Compound	Symmetry	Theory	E_form [eV per atom]
Hf2GaN	P63/mmc	r²SCAN	-1.22
trigonal NaTlFeSc2S5	P3m1	r²SCAN	-1.52